r²SCAN gives orthorhombic La5CoSi2 (Pbam, orthorhombic) an average interband ε₂ between 800 and 2500 nm of 33.
r²SCAN predicts that TiRhPtIn (I-4m2) has an average interband ε₂ between 800 and 2500 nm of 29.
r²SCAN predicts that orthorhombic SrCuGa2Si (Imm2, orthorhombic) has an average interband ε₂ between 800 and 2500 nm of 22.
r²SCAN predicts that La2Zn5Al3 (Ibam) has an average interband ε₂ between 800 and 2500 nm of 24.
r²SCAN predicts that orthorhombic Nb2Co3Ni3 (Pmmm, orthorhombic) has an average interband ε₂ between 800 and 2500 nm of 38.
r²SCAN gives orthorhombic LaY5Au6 (Cmmm, orthorhombic) an average interband ε₂ between 800 and 2500 nm of 31.
r²SCAN predicts that Zr6AlN (R-3) has an average interband ε₂ between 800 and 2500 nm of 39.
r²SCAN predicts that hexagonal Eu2PdSi3 (P6/mmm, hexagonal) has an average interband ε₂ between 800 and 2500 nm of 21.
r²SCAN predicts that Hf2In3 (P4/m) has an average interband ε₂ between 800 and 2500 nm of 32.
r²SCAN gives monoclinic Hf2ZnSb (P2_1/m, monoclinic) an average interband ε₂ between 800 and 2500 nm of 22.
r²SCAN gives trigonal Pt3CuAu2 (P-3m1, trigonal) an average interband ε₂ between 800 and 2500 nm of 36.
r²SCAN gives orthorhombic Mn5Rh3 (Cmmm, orthorhombic) an average interband ε₂ between 800 and 2500 nm of 36.